First-principles data

1. Nb2CN(10-10) slab (P-3m1, #164), 7.8 Å thick film: PBEsol mean distance to the nearest neighbour 2.141 Å, distance between the film's outermost nuclei 6.450 Å, shortest distance between two atoms 2.103 Å
2. Na4O12IBr3 (R3): PBE (remark: doubtful: it includes the strain energy of another functional's geometry) energy of formation -0.64 eV/atom
3. IrMoO5 (Amm2, #38): PBE density of states within about 0.2 eV of the Fermi level 0.285 states/eV per atom
4. TiWTaC3(11-20) slab (P3m1, #156), 4.6 Å thick film: PBEsol work function 4.27 eV
5. Sn2PbSi(11-20) slab (R3m, #160), 4.5 Å thick film: PBE+SOC work function 4.02 eV
6. HfNbZr2O8 (Fmm2, #42), neutral Nb antisite on the Zr site, simulation box of 24 atoms: PBE (remark: doubtful: the average over energy may be far from the value at the Fermi level itself, and can even change the other way) density of states within about 0.4 eV of the Fermi level 0.400 states/eV per atom
7. scheelite-type thorium germanate(001) slab, 8.6 Å thick film: PBEsol ionization energy 6.79 eV
8. Ga8SbAs7 (Fmm2), close pair: PBE shortest distance between the two Sb atoms 4.164 Å